{"formula": "a free-standing (-111) film of 6 cation layers cut from monoclinic (P21/c) HfO2", "case": "bare, doped with 1 Ba for Hf and 1 O vacancy per 44 Å² cell, dopants in the middle layers", "xc": "one-shot HSE06 on r2SCAN+rVV10 orbitals and geometries", "remark": "not checked against measurements", "solution energy (taking up rock-salt BaO and giving off monoclinic HfO2) [eV per Ba]": 2.146}